Computed values

crystal & space group & theory & E$_{form}$ [eV atom⁻¹] \\
\hline
Sr$_3$S$_2$Te & No. 164 & PBEsol & -2.02 \\